Computed values

ordered PbSe0.4Te0.6(100) slab (space group No. 71), film thickness 6.7 Å | HSE06 (remark: doubtful: the cell's symmetry or starting geometry may have kept it from a lower structure) | slab thickness between the outermost nuclei 4.575 Å
Rb2MgHF3(100) slab (space group No. 71), film thickness 10.1 Å | HSE06 | slab thickness between the outermost nuclei 8.323 Å | minimum interatomic distance 1.918 Å
LaOH(11-20) slab (space group No. 166), film thickness 8.0 Å | HSE06 | slab thickness between the outermost nuclei 6.144 Å | minimum interatomic distance 2.282 Å
YRuSn3(100) slab (space group No. 107), film thickness 9.3 Å | r²SCAN (remark: doubtful: the cells may differ in a second way, such as a distortion that only some of them made, so their differences needn't come from the stated change) | slab thickness between the outermost nuclei 8.093 Å | minimum interatomic distance 2.552 Å
Mg6PtAg2 (space group P-3m1), (10-10) surface, 8.1 Å film | r²SCAN (remark: doubtful: the cells may differ in a second way, such as a distortion that only some of them made, so their differences needn't come from the stated change) | slab thickness between the outermost nuclei 7.121 Å
HCoO2(10-10) slab (space group No. 166), film thickness 8.2 Å | r²SCAN | slab thickness between the outermost nuclei 8.079 Å | minimum interatomic distance 0.977 Å
BaAlSnH(11-20) slab (space group No. 156), film thickness 4.6 Å | HSE06 | slab thickness between the outermost nuclei 4.568 Å | minimum interatomic distance 1.667 Å
SrHOCl(11-20) slab (space group No. 186), film thickness 8.2 Å | HSE06 | slab thickness between the outermost nuclei 6.733 Å | minimum interatomic distance 0.958 Å
SrHN (space group I4mm), (110) surface, 10.6 Å film | HSE06 | slab thickness between the outermost nuclei 9.861 Å | minimum interatomic distance 1.029 Å
ordered Rb0.8K0.2H(11-20) slab (space group No. 166), film thickness 4.1 Å | HSE06 | slab thickness between the outermost nuclei 1.959 Å | minimum interatomic distance 2.581 Å
LaAuAsH(11-20) slab (space group No. 156), film thickness 8.7 Å | PBEsol | slab thickness between the outermost nuclei 8.750 Å | minimum interatomic distance 1.690 Å
Li2HgHF6 (space group C2/m), (100) surface, 5.6 Å film | r²SCAN | slab thickness between the outermost nuclei 4.336 Å | minimum interatomic distance 1.040 Å
Rb3CoH6(110) slab (space group No. 225), film thickness 8.9 Å | HSE06 | slab thickness between the outermost nuclei 8.060 Å | minimum interatomic distance 1.544 Å
BaMgAsH(11-20) slab (space group No. 156), film thickness 6.8 Å | HSE06 | slab thickness between the outermost nuclei 6.493 Å | minimum interatomic distance 1.801 Å
HCdOF(010) slab (space group No. 31), film thickness 11.0 Å | HSE06 | slab thickness between the outermost nuclei 9.656 Å | minimum interatomic distance 0.972 Å
K2CdSbH(010) slab (space group No. 11), film thickness 9.6 Å | HSE06 | slab thickness between the outermost nuclei 7.726 Å | minimum interatomic distance 1.875 Å